First-principles data

| crystal | space group | theory | elastic constant C44 [GPa] | Poisson's ratio (Hill average) | Vickers hardness (empirical estimate) [GPa] | longitudinal speed of sound in a polycrystal [km/s] | transverse speed of sound in a polycrystal [km/s] | elastic Debye temperature [K] |
|---|---|---|---|---|---|---|---|---|
| Al2NP | P3m1 | r2SCAN meta-GGA | 58.87 | 0.265 | 10.32 | 8.826 | 4.987 | 670.5 |